Calculated properties

LAK on r2SCAN geometries predicts that an O atom (bonded to 1 Ga and 3 Zn; 2.93 Å from the defect) at an O vacancy (charge 0; the missing O was bonded to 2 Ga and 2 Zn; nearest metals Ga at 1.4 Å, Ga at 1.6 Å, Zn at 2.3 Å, Zn at 2.8 Å and Zn at 2.9 Å) in amorphous Ga-Zn oxide (Ga:Zn = 1:1) (remark: such values missed their lab check; a learned potential made the glass) has a quadrupole coupling C_Q of ¹⁷O of -1.96 MHz.
r2SCAN gives an O atom (bonded to 4 Zn; 2.93 Å from the defect) at an O vacancy holding one H (charge -1; as H on metal; the missing O was bonded to 1 In and 2 Zn; nearest metals Zn at 1.9 Å, Zn at 1.9 Å, In at 2.5 Å, Zn at 3.0 Å and Ga at 3.1 Å) in amorphous In-Ga-Zn oxide (In:Ga:Zn = 1:1:4) (remark: such values missed their lab check; a learned potential made the glass; metals trap two of the electrons, and in HSE06 such forms are almost never as stable as charge +1; includes a lasting rearrangement of the glass) a quadrupole coupling C_Q of ¹⁷O of -1.77 MHz and a field-gradient asymmetry η of 0.76.
LAK on r2SCAN geometries predicts that an O atom (bonded to 4 Ga; 3.25 Å from the defect) at an O vacancy (charge 0; the missing O was bonded to 3 Ga; nearest metals Ga at 1.7 Å, Ga at 1.9 Å, Ga at 3.1 Å, Ga at 3.2 Å and Ga at 3.7 Å) in amorphous-phase Ga₂O₃ (remark: such values missed their lab check; a learned potential made the glass; includes a lasting rearrangement of the glass) has a quadrupole coupling C_Q of ¹⁷O of -2.72 MHz.
LAK on r2SCAN geometries predicts that an O atom (bonded to 2 In and 2 Zn; 3.13 Å from the defect) at interstitial H (charge +1; as a hydroxyl; nearest metals Zn at 2.4 Å, Zn at 2.6 Å, In at 2.7 Å, Ga at 3.0 Å and In at 3.0 Å) in non-crystalline InGaZnO₄ formed by cooling at 270 kelvin per picosecond (remark: such values missed their lab check; a learned potential made the glass; includes a lasting rearrangement of the glass) has a quadrupole coupling C_Q of ¹⁷O of 2.76 MHz.
r2SCAN predicts that an O atom (bonded to 1 Ga and 2 Zn at 1.84 to 2.00 Å) in amorphous In-Ga-Zn oxide (In:Ga:Zn = 3:1:2) (defect-free, quenched sample 7) (remark: such values missed their lab check; a learned potential made the glass) has a quadrupole coupling C_Q of ¹⁷O of 4.05 MHz and a field-gradient asymmetry η of 0.53.
r2SCAN predicts that an O atom (bonded to 2 In, 1 Ga and 1 Zn; to 2 In and 1 Ga without the defect; 3.85 Å from the defect) at interstitial H (charge +1; as a hydroxyl; nearest metals Zn at 2.3 Å, Ga at 2.4 Å, Ga at 2.7 Å, Zn at 2.9 Å and Zn at 3.1 Å) in amorphous In-Ga-Zn oxide (In:Ga:Zn = 1:1:2) (remark: such values missed their lab check; a learned potential made the glass; includes a lasting rearrangement of the glass) has a quadrupole coupling C_Q of ¹⁷O of 2.45 MHz and a field-gradient asymmetry η of 0.11.
LAK on r2SCAN geometries predicts that an O atom (bonded to 1 In and 3 Zn; 3.11 Å from the defect) at interstitial H (charge -1; as a hydroxyl; nearest metals Zn at 2.3 Å, In at 2.6 Å, In at 2.8 Å, Zn at 2.9 Å and In at 2.9 Å) in amorphous phase of In-Ga-Zn-O with 5:1:6 cation stoichiometry (remark: such values missed their lab check; a learned potential made the glass; it may ionize in a larger cell; metals trap two of the electrons, and in HSE06 such forms are almost never as stable as charge +1) has a quadrupole coupling C_Q of ¹⁷O of -3.11 MHz.
HSE06 on r2SCAN geometries gives an O atom (bonded to 1 Ga and 3 Zn; 3.02 Å from the defect) at an O vacancy (charge +2; the missing O was bonded to 1 In, 1 Ga and 2 Zn; nearest metals In at 2.4 Å, Zn at 2.5 Å, Zn at 2.8 Å, Ga at 3.0 Å and Ga at 3.3 Å) in amorphous phase of In-Ga-Zn-O with 1:3:2 cation stoichiometry (remark: such values missed their lab check; a learned potential made the glass) a quadrupole coupling C_Q of ¹⁷O of 2.29 MHz.
HSE06 on r2SCAN geometries gives an O atom (bonded to 2 Ga and 1 Zn; 3.16 Å from the defect) at an O vacancy holding two H (charge +2; as one H on metal and a hydroxyl; the missing O was bonded to 3 Ga; nearest metals Ga at 1.6 Å, Ga at 2.0 Å, Ga at 2.7 Å, Ga at 3.4 Å and Ga at 3.4 Å) in a-Ga-Zn-O (cation ratio Ga:Zn = 2:1) (remark: such values missed their lab check; a learned potential made the glass; includes a lasting rearrangement of the glass) a quadrupole coupling C_Q of ¹⁷O of -5.93 MHz.
r2SCAN predicts that an O atom (bonded to 2 In and 2 Zn; 3.23 Å from the defect) at an O vacancy holding one H (charge +1; as H on metal; the missing O was bonded to 4 In; nearest metals In at 1.9 Å, In at 2.2 Å, In at 2.5 Å, Zn at 2.9 Å and In at 2.9 Å) in a-In-Zn-O (cation ratio In:Zn = 1:2) (remark: such values missed their lab check; a learned potential made the glass) has a quadrupole coupling C_Q of ¹⁷O of 2.32 MHz and a field-gradient asymmetry η of 0.40.
r2SCAN predicts that an O atom (bonded to 1 Ga and 2 Zn at 1.85 to 1.98 Å) in a-Ga-Zn-O (cation ratio Ga:Zn = 1:5) (no defects, quench #1) (remark: such values missed their lab check; a learned potential made the glass) has a quadrupole coupling C_Q of ¹⁷O of 4.69 MHz and a field-gradient asymmetry η of 0.14.
HSE06 on r2SCAN geometries gives an O atom (bonded to 1 In and 3 Zn; 3.93 Å from the defect) at an O vacancy holding one H (charge -1; as H on metal; the missing O was bonded to 2 In and 1 Zn; nearest metals In at 1.6 Å, In at 2.1 Å, In at 2.2 Å, Zn at 2.6 Å and Zn at 3.1 Å) in amorphous In-Ga-Zn oxide (In:Ga:Zn = 3:1:1) (remark: such values missed their lab check; a learned potential made the glass; it may ionize in a larger cell; metals trap two of the electrons, and in HSE06 such forms are almost never as stable as charge +1; the sign means little, as η is near 1) a quadrupole coupling C_Q of ¹⁷O of -2.54 MHz.
LAK on r2SCAN geometries predicts that an O atom (neighbours Zn at 2.09 Å (which has 4 O), In at 2.16 Å (5 O), In at 2.17 Å (6 O), In at 2.22 Å (5 O); 2.58 Å from the defect) at an O vacancy holding one H (charge +1; as H on metal; the missing O was bonded to 3 In and 1 Zn; nearest metals In at 2.1 Å, In at 2.3 Å, Zn at 2.4 Å, In at 2.7 Å and Zn at 3.1 Å) in amorphous phase of In-Ga-Zn-O with 4:2:3 cation stoichiometry (remark: such values missed their lab check; a learned potential made the glass) has a quadrupole coupling C_Q of ¹⁷O of -2.22 MHz and a field-gradient asymmetry η of 0.78.
r2SCAN with semicore states gives an O atom (bonded to 3 In and 1 Ga at 2.14 to 2.25 Å) in amorphous In-Ga oxide (In:Ga = 1:1) (defect-free, quenched sample 3) (remark: such values missed their lab check; a learned potential made the glass) a quadrupole coupling C_Q of ¹⁷O of 1.86 MHz.
r2SCAN gives an O atom (bonded to 1 In and 2 Ga; 2.95 Å from the defect) at interstitial H (charge -1; as H on metal; nearest metals In at 1.8 Å, Ga at 2.1 Å, Ga at 3.1 Å, Ga at 3.4 Å and Ga at 3.7 Å) in a-In-Ga-O (cation ratio In:Ga = 1:2) (remark: such values missed their lab check; a learned potential made the glass; usually not the lowest form at this charge) a quadrupole coupling C_Q of ¹⁷O of 4.96 MHz and a field-gradient asymmetry η of 0.70.
HSE06 on r2SCAN geometries gives an O atom (bonded to 2 In and 2 Zn; 2.68 Å from the defect) at an O vacancy holding one H (charge +1; as H on metal; the missing O was bonded to 1 In, 1 Ga and 2 Zn; nearest metals In at 1.9 Å, Zn at 2.0 Å, Zn at 2.1 Å, Ga at 2.2 Å and Ga at 3.6 Å) in amorphous phase of In-Ga-Zn-O with 2:1:1 cation stoichiometry (remark: such values missed their lab check; a learned potential made the glass) a quadrupole coupling C_Q of ¹⁷O of -2.44 MHz.
HSE06 on r2SCAN geometries gives an O atom (bonded to 1 In and 3 Zn; 3.31 Å from the defect) at interstitial H (charge -1; as a hydroxyl; nearest metals Zn at 2.5 Å, In at 2.6 Å, In at 2.7 Å, Zn at 2.8 Å and In at 2.8 Å) in a-In-Zn-O (cation ratio In:Zn = 1:1) (remark: such values missed their lab check; a learned potential made the glass; it may ionize in a larger cell; metals trap two of the electrons, and in HSE06 such forms are almost never as stable as charge +1; includes a lasting rearrangement of the glass; the sign means little, as η is near 1) a quadrupole coupling C_Q of ¹⁷O of 2.45 MHz.
r2SCAN predicts that an O atom (bonded to 1 Ga and 2 Zn; 3.47 Å from the defect) at an O vacancy holding one H (charge +1; as H on metal; the missing O was bonded to 1 In and 2 Ga; nearest metals Ga at 2.1 Å, Ga at 2.4 Å, In at 2.7 Å, Zn at 3.2 Å and Zn at 3.2 Å) in amorphous In-Ga-Zn oxide (In:Ga:Zn = 2:1:2) (remark: such values missed their lab check; a learned potential made the glass) has a quadrupole coupling C_Q of ¹⁷O of 5.70 MHz and a field-gradient asymmetry η of 0.27.
LAK on r2SCAN geometries gives an O atom (bonded to 1 In and 2 Ga; 3.02 Å from the defect) at an O vacancy (charge 0; the missing O was bonded to 2 In and 1 Ga; nearest metals In at 1.7 Å, In at 1.7 Å, Ga at 2.6 Å, Ga at 3.1 Å and Ga at 3.3 Å) in amorphous In-Ga oxide (In:Ga = 2:1) (remark: such values missed their lab check; a learned potential made the glass; it may ionize in a larger cell) a quadrupole coupling C_Q of ¹⁷O of 4.85 MHz.
r2SCAN gives an O atom (bonded to 2 In and 2 Zn; 2.76 Å from the defect) at an O vacancy (charge +2; the missing O was bonded to 1 In and 2 Zn; nearest metals In at 2.3 Å, Zn at 2.6 Å, Zn at 2.9 Å, Zn at 2.9 Å and Zn at 3.1 Å) in amorphous phase of In-Ga-Zn-O with 1:3:6 cation stoichiometry (remark: such values missed their lab check; a learned potential made the glass) a quadrupole coupling C_Q of ¹⁷O of -4.36 MHz and a field-gradient asymmetry η of 0.46.
r2SCAN with semicore states predicts that an O atom (bonded to 3 In at 2.05 to 2.13 Å) in amorphous In-Zn oxide (In:Zn = 2:1) (defect-free, quenched sample 1) (remark: such values missed their lab check; a learned potential made the glass) has a quadrupole coupling C_Q of ¹⁷O of 5.51 MHz.
HSE06 on r2SCAN geometries gives an O atom (bonded to 2 Ga and 1 Zn; 3.09 Å from the defect) at an O vacancy holding one H (charge +1; as H on metal; the missing O was bonded to 3 Ga; nearest metals Ga at 1.8 Å, Ga at 2.0 Å, Ga at 2.0 Å, Zn at 3.2 Å and Ga at 3.4 Å) in a-Ga-Zn-O (cation ratio Ga:Zn = 5:1) (remark: such values missed their lab check; a learned potential made the glass; includes a lasting rearrangement of the glass) a quadrupole coupling C_Q of ¹⁷O of 5.29 MHz.
r2SCAN with semicore states gives an O atom (bonded to 4 In at 2.11 to 2.28 Å) in amorphous-phase In₂O₃ (no defects, quench #2) (remark: such values missed their lab check; a learned potential made the glass) a quadrupole coupling C_Q of ¹⁷O of 1.86 MHz.
HSE06 on r2SCAN geometries predicts that an O atom (bonded to 2 In and 1 Ga; 2.75 Å from the defect) at interstitial H (charge -1; as H on metal; nearest metals In at 1.9 Å, In at 1.9 Å, Zn at 3.0 Å, Ga at 3.3 Å and In at 3.4 Å) in amorphous In-Ga-Zn oxide (In:Ga:Zn = 2:2:1) (remark: such values missed their lab check; a learned potential made the glass; usually not the lowest form at this charge) has a quadrupole coupling C_Q of ¹⁷O of 4.95 MHz.
r2SCAN predicts that an O atom (bonded to 1 Ga and 2 Zn at 1.86 to 1.94 Å) in amorphous In-Ga-Zn oxide (In:Ga:Zn = 5:1:3) (defect-free, quenched sample 2) (remark: such values missed their lab check; a learned potential made the glass) has a quadrupole coupling C_Q of ¹⁷O of 5.11 MHz and a field-gradient asymmetry η of 0.48.
LAK on r2SCAN geometries gives an O atom (bonded to 2 In, 1 Ga and 1 Zn; 2.99 Å from the defect) at an O vacancy holding one H (charge +1; as H on metal; the missing O was bonded to 1 In, 2 Ga and 1 Zn; nearest metals Ga at 1.8 Å, Zn at 2.0 Å, Ga at 2.3 Å, In at 2.6 Å and In at 3.3 Å) in amorphous phase of In-Ga-Zn-O with 2:1:3 cation stoichiometry (remark: such values missed their lab check; a learned potential made the glass) a quadrupole coupling C_Q of ¹⁷O of 2.34 MHz.
HSE06 on r2SCAN geometries predicts that an O atom (bonded to 3 In at 2.05 to 2.13 Å) in a-In-Ga-O (cation ratio In:Ga = 3:1) (no defects, quench #2) (remark: such values missed their lab check; a learned potential made the glass) has a quadrupole coupling C_Q of ¹⁷O of 2.47 MHz.